Calculated properties

r²SCAN run on wurtzite AlN (space group No. 186), Cl at the N position, charge state 0 (remark: such values missed their lab check) finished: initial-state N 1s core-level binding-energy shift relative to the perfect crystal, averaged over 3 atoms 2.7 Å from the defect center = -0.17 eV, initial-state N 1s core-level binding-energy shift relative to the perfect crystal, averaged over 5 atoms 3.1 Å from the defect center = 0.14 eV, initial-state chemical shift of the nitrogen 1s binding energy for one atom 3.2 Å from the centre of the defect, referenced to the perfect lattice = 0.13 eV, initial-state N 1s core-level binding-energy shift relative to the perfect crystal, averaged over 3 atoms 3.9 Å from the defect center = -0.36 eV, initial-state chemical shift of the nitrogen 1s binding energy for one atom 4.2 Å from the centre of the defect, referenced to the perfect lattice = 0.97 eV
HISS run on N_O point defect close to the interface of amorphous Al2O3 on amorphous InGaZnO4, 0.2 angstroms inside the InGaZnO4 (amorphous) from interface 1 (remark: one site in one model; the glass itself may hold the carrier; includes a wider rearrangement of the stack; the same calculation in HSE06 missed its lab check) finished: Fermi level above the amorphous InGaZnO4 VBM at which charge states +2 and 0 have equal formation energy = 2.91 eV, Fermi level above the amorphous InGaZnO4 VBM at which charge states +2 and -1 have equal formation energy = 2.91 eV